{"compound": "4H-SiC", "system": "F_{C} defect, quasi-cubic (k) C site, total magnetic moment 1 μB for q = 0 and 0 μB for q = -1, metastable configuration for q = -1", "method": "HSE06 + one-dimensional multiphonon theory", "remark": "such values missed their lab check badly, and real capture can be far faster", "direct multiphonon electron capture cross-section at 300 K, charge state 0 [cm²]": 6.5e-16, "direct multiphonon electron capture cross-section at 150 K, charge state 0 [cm²]": 2.8e-16, "direct multiphonon electron capture cross-section at 450 K, charge state 0 [cm²]": 1e-15, "electron capture coefficient Cn at 300 K by direct multiphonon capture, initial charge state 0 [cm³/s]": 1.3e-08, "activation energy of the electron capture cross-section near 300 K, charge state 0 [eV]": 0.03}
{"compound": "hexagonal GaN", "system": "Ti_{i} defect, overall spin moment 0 μB when the defect charge is +4, 1 μB when it is +3", "method": "HSE06 + one-dimensional multiphonon theory", "remark": "an unsure charge correction; the repulsion is overstated; such values missed their lab check badly, and real capture can be far faster", "σp (direct multiphonon, 300 K, q = +3) [cm²]": 3.5e-22, "σp (direct multiphonon, 150 K, q = +3) [cm²]": 6.8e-24, "σp (direct multiphonon, 450 K, q = +3) [cm²]": 2.1e-21, "hole trapping coefficient at 300 K via direct multiphonon emission, trap charge state +3 prior to capture [cm³/s]": 3.5e-15, "activation energy of the hole capture cross section near 300 K for charge state +3 [eV]": 0.12}
{"compound": "m-HfO2", "system": "(N_{i}–H_{i}) defect complex, total magnetic moment 0 μB for q = +2 and 1 μB for q = +1, metastable configuration at q = +2", "method": "HSE06 + one-dimensional multiphonon theory", "remark": "one charge is never the lowest (negative U); one vibration describes it poorly; the host also self-traps holes; such values missed their lab check badly, and real capture can be far faster", "σp (direct multiphonon, 300 K, q = +1) [cm²]": 2.2e-18, "σp (direct multiphonon, 150 K, q = +1) [cm²]": 2e-19, "σp (direct multiphonon, 450 K, q = +1) [cm²]": 6.6e-18, "hole trapping coefficient at 300 K via direct multiphonon emission, trap charge state +1 prior to capture [cm³/s]": 1.4e-11, "activation energy of the hole capture cross section near 300 K for charge state +1 [eV]": 0.08}
{"compound": "β-Si3N4", "system": "N_{Si} defect, total magnetic moment 1 μB for q = 0 and 0 μB for q = -1, metastable configuration at q = -1", "method": "HISS + one-dimensional multiphonon theory with HSE06 coupling", "remark": "from an extrapolated curve; other routes probably dominate; depends on where the coupling is taken; such values missed their lab check badly, and real capture can be far faster", "σp (direct multiphonon, 300 K, q = -1) [cm²]": 1.6e-21}